Simulation summary

oxygen vacancy near the a-HfO2/a-In2O3 interface, 5.4 Å from interface 1 on the amorphous HfO2 side / HSE06 (remark: one site in one model; one charge is only metastable; the defect moves or rebonds away from this site; a lower structure may be missing; this method missed its lab check) / (+2/+1) charge transition level above the a-In2O3 VBM 5.26 eV / (+2/0) charge transition level above the a-In2O3 VBM 4.11 eV